When the Si_Hf–Si_Hf center in Hf1 O2 in Pca2₁ (charge -1, spin 1/2, about C1 symmetry) is calculated with r2SCAN on HSE06 geometries (remark: this charge is never the stable one; the electron may be partly the host's own), the integrated spin density summed over all Hf sites is 0.03 electrons, the integrated spin density summed over all O sites is 0.34 electrons and the integrated spin density summed over all Si sites is 0.62 electrons. When the V_O–Ta_Hf center in Hf1 O4 Zr1 in Pc (polar orthorhombic phase, Hf and Zr in alternate (001) planes, charge -2, spin 1/2, on the O site with 1 Hf and 2 Zr at a mean 2.11 Å, about C1 symmetry) is calculated with PBEsol on HSE06 geometries, the integrated spin density summed over all Hf sites is 0.01 electrons, the integrated spin density summed over all O sites is 0.23 electrons, the integrated spin density summed over all Ta sites is 0.51 electrons and the integrated spin density summed over all Zr sites is 0.25 electrons.